{"formula": "ordered In0.25Ga0.25Al0.5N", "sg": "No. 12", "case": "under 8 GPa pressure", "xc": "DFT (r2SCAN)", "theoretical bandgap energy [eV]": 2.94}
{"formula": "Ga2Ge2O7", "sg": "No. 12", "xc": "SevenNet-0 (machine-learned potential)", "remark": "without LO-TO splitting", "maximum zone-center phonon frequency (no LO-TO splitting) [cm-1]": 1007}
{"formula": "BaPb2F6", "sg": "Immm", "case": "at 7.5 GPa", "xc": "DFT-PBEsol", "softest optical mode frequency at q = 0 (negative if unstable) [cm-1]": 62.75, "direction-averaged optical dielectric constant": 3.146, "orientationally averaged refractive index in the long-wavelength limit": 1.774}
{"formula": "BaGeP", "sg": "P-6m2", "xc": "DFT (r2SCAN)", "in-plane ρλ product [10⁻¹⁶ Ω m²]": 13.78, "ρλ product along [001] [10⁻¹⁶ Ω m²]": 31.63}
{"formula": "Sr3PCl3", "sg": "No. 221", "xc": "DFT (r2SCAN)", "remark": "without LO-TO splitting", "maximum zone-center phonon frequency (no LO-TO splitting) [cm-1]": 230}
{"formula": "ScRu2P2", "sg": "I4/mmm", "xc": "PET-MAD-S 1.6 (machine-learned potential)", "Voigt–Reuss–Hill shear modulus [GPa]": 98.12, "modulus of elasticity (Hill average) [GPa]": 245.4, "C11 [GPa]": 304.4, "C12 [GPa]": 97.40, "C13 [GPa]": 90.18, "C33 [GPa]": 310.5}
{"formula": "C49 TiSi2", "sg": "No. 63", "case": "+2% (100) biaxial strain", "xc": "OFR2", "DOS within ~0.2 eV of EF [states/eV per atom]": 0.264, "E_strain [meV atom⁻¹]": 8.615, "mean biaxial stress (tension positive) [GPa]": 4.989}
{"formula": "Hf2TiSe4Te2", "sg": "No. 156", "case": "shear strain of +6.75% between the [11-20] and [0001] directions", "xc": "r2SCAN+D3(BJ)", "remark": "without LO-TO splitting", "maximum zone-center phonon frequency (no LO-TO splitting) [cm-1]": 286}
{"formula": "ordered Sr0.5Ca0.5Si2", "sg": "No. 164", "xc": "r2SCAN-L", "DOS within ~0.2 eV of EF [states/eV per atom]": 0.156}
{"formula": "D03 Cu3Al", "case": "ε_[001] = -1%, uniaxial", "xc": "DFT (r2SCAN)", "cell volume per atom [Å³/atom]": 12.1}
{"formula": "ordered In0.5Ga0.5BN2", "sg": "No. 121", "xc": "r2SCAN+D3(BJ)", "remark": "without LO-TO splitting", "maximum zone-center phonon frequency (no LO-TO splitting) [cm-1]": 913}
{"formula": "CsMg4P2As", "sg": "No. 123", "xc": "SG4", "remark": "without LO-TO splitting", "maximum zone-center phonon frequency (no LO-TO splitting) [cm-1]": 347}
{"formula": "In2Ga2STe3", "sg": "P3m1", "xc": "HSE06+D3(BJ)", "theoretical bandgap energy [eV]": 0.94}
{"formula": "LiNiTe2 (lithium nickel telluride)", "sg": "No. 166", "xc": "SevenNet-l3i5 (machine-learned potential)", "softest optical mode frequency at q = 0 (negative if unstable) [cm-1]": 69.21}
{"formula": "Sc2Se3", "sg": "R-3c", "xc": "PET-OMAD-S (machine-learned potential)", "bulk elastic modulus [GPa]": 67}
{"formula": "BaIrGe (barium iridium germanide)", "sg": "No. 129", "case": "-3% (001) biaxial strain", "xc": "DFT-PBEsol", "a [Å]": 4.055, "c-axis lattice parameter [Å]": 9.884, "crystal density [g/cm3]": 8.217, "mean nearest-neighbour (NN) spacing [Å]": 2.719, "d_min(Ge–first shell) [Å]": 2.448, "longest Ge–X distance (X = first-shell neighbor) [Å]": 2.448}